Calculated properties

DD-r²SCAN predicts that a titanium dopant on a hafnium site (Ti$_{\mathrm{Hf}}$) in polar orthorhombic HfO$_2$ (Pca2$_1$) (net spin moment: 1 μB for charge -1, 2 μB for charge -2) (remark: such values missed their lab check) has a vertical PL energy, conduction band electron captured by the defect at q = -1 of 0.40 eV, a Franck-Condon photoionization energy for electron release from charge -2 of 2.37 eV, an E$_{em}$^vert (h⁺ capture, initial q = -2) of 4.50 eV and a vertical photoionization energy for hole emission from charge state -1 of 6.47 eV.